Compound & expt. & Method & Volumetric mass density [g/cm³] & Energy relative to competing phases [meV atom⁻¹] \\
\hline
β-gallium oxyhydroxide & GaO(OH) (orthorhombic, Pnma): density = 5.23 g/cm³ (298 K) & r2SCAN+D4 & 5.49 & 14 \\